Computed values

Within r²SCAN on HSE06 geometries, a defect pair of substitutional aluminum on the magnesium site and a vacant magnesium site (Al(Mg)–Va(Mg)) in MgO (space group #225) (charge +1, spin 1, about C2v symmetry, nucleus: Mg with 6 O at 2.01 to 2.23 Å, 2.23 Å from the atom with the most spin, mean of 2 alike) is found to have a ²⁵Mg nuclear quadrupole coupling constant of 4.59 MHz and a site spin magnetisation (Voronoi-cell integration) of 0.005 electrons.